Computed values

Formula & Space group & Case & Theory & Remark & Total energy with respect to the Pm configuration with 44% unlike-atom pairs [meV/atom] \\
\hline
ordered Ga$_{0.5}$Al$_{0.5}$P & Pm, no. 6 & Pm chemical order, 56% hetero-pairs & DFT (r2SCAN) & doubtful: it includes the strain energy of another functional's geometry & 0.556 \\